DFT results

When Co2PdAu6 (C2/m) is calculated with r2SCAN, the average bond length from Co to its 12 closest atoms is 2.833 Å.
When a (010)-oriented surface of Y$_2$Rh$_2$Zn (No. 15) (5.3 Å slab) is calculated with r2SCAN, the WF is 3.16 eV.
When the (10-10) surface of SrMgAl4 (P6/mmm) (16.1 Å film) is calculated with HLE17, the electronic density of states near the Fermi level (within about 0.2 eV) is 0.615 states/eV per atom.
We ran r2SCAN on Ca$_3$NiCu (No. 11) and found that its volumetric mass density is 3.179 g/cm³, its mean nearest-neighbor separation is 2.854 Å, its unit-cell edge length a is 7.821 Å, its b-axis lattice constant is 4.132 Å, its c-axis length is 8.357 Å and its lattice parameter β (conventional cell) is 110.3 °.
When Li$_2$ScMnSe$_4$ (No. 10) is calculated with r2SCAN, the unit-cell edge length a is 6.535 Å, the b-axis lattice constant is 3.808 Å and the c-axis length is 6.726 Å.
When Yb$_2$Ni$_4$AsP$_3$ (No. 38) is calculated with PBEsol (remark: doubtful: it relaxed to a cell whose proportions differ from the given one's by over 8%), the electronic density of states near the Fermi level (within about 0.4 eV) is 1.937 states/eV per atom, the VRH shear modulus G is 71.16 GPa, the Young's modulus (Voigt–Reuss–Hill average) is 182.4 GPa, the ω$_{max}$(Γ) of the simulation cell is 400.2 cm^-1, the excess enthalpy over a mechanical mixture of I4/mmm YbNi$_2$P$_2$ and I4/mmm YbNi$_2$As$_2$ is 5.714 meV atom⁻¹ and the polycrystalline Poisson's ratio ν (Hill average) is 0.282.
When substitutional Ag on the Pb site (AgPb) in Ca$_5$Pb$_3$ (No. 193) (substitution level 1/12) is calculated with BEEF-vdW (remark: doubtful: it includes the strain energy of another functional's geometry), the substitution energy is 0.43 eV.
We ran LDA on a (100)-oriented surface of Ni$_5$Ga$_2$Sb (No. 139) (7.5 Å slab) (remark: doubtful: it includes the strain energy of another functional's geometry) and found that its surface energy per unit area is 1.82 J/m2.
We ran r2SCAN on Hf$_2$Zr$_4$GaSb$_2$ (No. 38) and found that its volume per atom is 21.7 Å3/atom.
When a (11-20)-oriented surface of Zr$_2$AlN (No. 166) (8.0 Å slab) is calculated with PBEsol, the WF is 3.28 eV.
We ran HSE06 on Zn4HgSeTe4 (Cm) and found that its computed E$_{gap}$ is 0.84 eV.
We ran BEEF-vdW on substitutional Nb on the Ta site (NbTa) (next to 5 Se and 1 Te) in Ta$_2$W$_2$Se$_7$Te (No. 6) (substitution level 1/4) and found that its electronic density of states near the Fermi level (within about 0.4 eV) is 0.458 states/eV per atom.
When substitutional Li on the Ga site (LiGa) in wolframite-type GaTaO$_4$ (substitution level 1/4) is calculated with r2SCAN, the net spin magnetic moment per cell is 2 μB and the largest atomic spin magnetic moment is 0.350 μB.
When a (10-10)-oriented surface of NaLuO$_2$ (No. 166) (5.7 Å slab) is calculated with PBEsol, the surface energy per unit area is 1.98 J/m2.
We ran PBEsol on La$_2$ScAg (No. 99) and found that its electronic density of states near the Fermi level (within about 0.4 eV) is 1.314 states/eV per atom.
We ran LDA on In2AlGa3P4As2 (C2) (remark: doubtful: it includes the strain energy of another functional's geometry) and found that its excess enthalpy over a mechanical mixture of Imm2 InAl$_2$P$_2$As and Imm2 InGa$_2$P$_2$As is -1.133 meV atom⁻¹.